DFT results

PET-MAD, on structures that it relaxed and DFT didn't predicts that the W5RuN6 (110) surface (I4/mmm, tetragonal) (remark: on the RuW3N2 side of (110), C next to Ru, H to Ru and W) has a CH4 dissociation final-state energy EFS (adjacent fragments, ML potential energies and geometries) of -0.28 eV.